{"compound": "S5 Ta2", "space_group": "Cmmm", "method": "SevenNet-0 (machine-learned potential)", "remark": "doubtful: it relaxed to a cell whose proportions differ from the given one's by over 8%", "volume [Å³/atom]": 24.9}